Computed values

Formula, Method, Remark, Result
Imma MgB7(010) on Pnma BaH2(100), r2SCAN+rVV10 with HSE06 band edges, this method missed its lab check, conduction band offset of MgB7 with respect to BaH2 -0.14 eV
I-42d MgGeP2(001) on top of I-42d ZnSnP2(100), DFT-HSE06, not checked against measurements, conduction band offset of MgGeP2 with respect to ZnSnP2 0.07 eV
I-42d CdSnAs2(100) on top of Pbca PdSe2(001), r2SCAN+rVV10 with HSE06 band edges, this method missed its lab check, conduction band offset of CdSnAs2 with respect to PdSe2 -0.42 eV
P-4m2 Si3Ge(112) [diamond structure (110)] on top of I-42d CuAlS2(110), DFT-HSE06, not checked against measurements, conduction band offset of Si3Ge with respect to CuAlS2 -0.82 eV
R-3m GeSb2Te4(0001) on top of Fm-3m MgO(100), r2SCAN+rVV10 with HSE06 band edges, this method missed its lab check, conduction band offset of GeSb2Te4 with respect to MgO -4.75 eV
R-3m Bi2Te2S(0001) on top of Cmcm NaAlF4(010), r2SCAN+rVV10 with HSE06 band edges, this method missed its lab check, conduction band offset of Bi2Te2S with respect to NaAlF4 -4.66 eV
P63/mmc MoS2(0001) on top of P63mc PbI2(0001) [4H polytype], r2SCAN+rVV10 with HSE06 band edges, this method missed its lab check, conduction band offset of MoS2 with respect to PbI2 0.39 eV
Pm-3m TlBr(110) on top of P63/mmc InGaO3(11-20), r2SCAN+rVV10 with HSE06 band edges, this method missed its lab check, conduction band offset of TlBr with respect to InGaO3 -0.20 eV
C2/c Al2Ge2O7(11-1) on Fm-3m PbS(110), r2SCAN+rVV10 with HSE06 band edges, this method missed its lab check, conduction band offset of Al2Ge2O7 with respect to PbS 1.57 eV
P4mm BaTiO3(100) on top of C2/m BiS2(10-1), r2SCAN+rVV10 with HSE06 band edges, this method missed its lab check, conduction band offset of BaTiO3 with respect to BiS2 0.24 eV
Pm-3m CsPbBr3(100) on top of P-4m2 AlGaAs2(100) [zincblende (110)], r2SCAN+rVV10 with HSE06 band edges, this method missed its lab check, conduction band offset of CsPbBr3 with respect to AlGaAs2 -1.37 eV
R-3m GeSb2Te4(0001) on top of I41/amd CaCrO4(100), r2SCAN+rVV10 with HSE06 band edges, this method missed its lab check, conduction band offset of GeSb2Te4 with respect to CaCrO4 -0.03 eV
F-43m AlP(110) on I4/mmm Bi2O2Se(103), r2SCAN+rVV10 with HSE06 band edges, -, conduction band offset of AlP with respect to Bi2O2Se 1.26 eV
R-3m GeSb2Te4(0001) on top of Fm-3m BaTe(100), r2SCAN+rVV10 with HSE06 band edges, this method missed its lab check, conduction band offset of GeSb2Te4 with respect to BaTe -1.37 eV
Fm-3m PbS(100) on top of P-4m2 AlInAs2(001) [zincblende (100)], r2SCAN+rVV10 with HSE06 band edges, this method missed its lab check, conduction band offset of PbS with respect to AlInAs2 -0.99 eV
P63/mmc BN(0001) on top of P4/nmm BiOI(001), r2SCAN+rVV10 with HSE06 band edges, -, conduction band offset of BN with respect to BiOI 3.85 eV
F-43m BN(110) on top of R-3m GeSb2Te4(0001), r2SCAN+rVV10 with HSE06 band edges, this method missed its lab check, conduction band offset of BN with respect to GeSb2Te4 2.43 eV
I4/mmm Ca4P2O(001) on top of I23 Bi12SiO20(100), r2SCAN+rVV10 with HSE06 band edges, this method missed its lab check, conduction band offset of Ca4P2O with respect to Bi12SiO20 0.60 eV
R-3m NaInSe2(01-12) on top of C2/c Bi2Se3O10(100), r2SCAN+rVV10 with HSE06 band edges, this method missed its lab check, conduction band offset of NaInSe2 with respect to Bi2Se3O10 -0.57 eV
I41/amd In2S3(001) on top of Cmc21 Bi2GeO5(100), r2SCAN+rVV10 with HSE06 band edges, this method missed its lab check, conduction band offset of In2S3 with respect to Bi2GeO5 -0.12 eV
Fm-3m PbS(111) on top of Pmn21 Cu2MgSiS4(010), r2SCAN+rVV10 with HSE06 band edges, this method missed its lab check, conduction band offset of PbS with respect to Cu2MgSiS4 -1.04 eV
Fm-3m PbSe(100) on P41212 SiO2(001), r2SCAN+rVV10 with HSE06 band edges, this method missed its lab check, conduction band offset of PbSe with respect to SiO2 -3.50 eV
Pnnm CaCl2(010) on top of Pbca ZnSb(010), r2SCAN+rVV10 with HSE06 band edges, this method missed its lab check, conduction band offset of CaCl2 with respect to ZnSb 2.59 eV
P3121 BiPO4(0001) on top of R3m Sb2TeSe2(0001), r2SCAN+rVV10 with HSE06 band edges, this method missed its lab check, conduction band offset of BiPO4 with respect to Sb2TeSe2 1.97 eV
P4/nmm PbBrF(001) on top of P42/nmc HfO2(001), r2SCAN+rVV10 with HSE06 band edges, this method missed its lab check, conduction band offset of PbBrF with respect to HfO2 -1.82 eV
R-3 SbI3(0001) on top of R-3m GeSb2Te4(0001), r2SCAN+rVV10 with HSE06 band edges, this method missed its lab check, conduction band offset of SbI3 with respect to GeSb2Te4 0.36 eV
P-4m2 InGaP2(001) [zincblende (100)] on top of I-42d MgGeP2(001), r2SCAN+rVV10, not checked against measurements, conduction band offset of InGaP2 with respect to MgGeP2 -0.02 eV
Pbca PdSe2(001) on C2/c Li3TaO4(001), r2SCAN+rVV10 with HSE06 band edges, this method missed its lab check, conduction band offset of PdSe2 with respect to Li3TaO4 -3.32 eV
P63/mmc Sc2O2S(0001) on top of Fm-3m PbS(100), r2SCAN+rVV10 with HSE06 band edges, this method missed its lab check, conduction band offset of Sc2O2S with respect to PbS 1.58 eV
Amm2 BaTiO3(010) on top of Fm-3m PbF2(110), r2SCAN+rVV10 with HSE06 band edges, this method missed its lab check, conduction band offset of BaTiO3 with respect to PbF2 -0.40 eV
R-3 CaSnO3(0001) on top of R-3m GeSb2Te4(0001), r2SCAN+rVV10 with HSE06 band edges, this method missed its lab check, conduction band offset of CaSnO3 with respect to GeSb2Te4 2.70 eV
Pna21 BiInO3(100) on top of Fd-3m Ge(110), r2SCAN+rVV10 with HSE06 band edges, -, conduction band offset of BiInO3 with respect to Ge 0.56 eV